First-principles data

B4V3 (Immm, no. 71), -3% uniaxial deformation along [001]; optB88-vdW; computed energy band gap 0.00 eV
BaSeSr3Te3 (Amm2, no. 38), biaxially strained by +2% in the (010) plane, cell otherwise fixed; GLLB-SC; computed energy band gap 3.64 eV
BNi2Rh4Ti2 (I4/mmm, no. 139); HSE06; computed energy band gap 0.00 eV
ordered Hg0.5Zn0.5Se (Cm, no. 8), -0.75% uniaxial deformation along [11-20]; HSE06; computed energy band gap 0.72 eV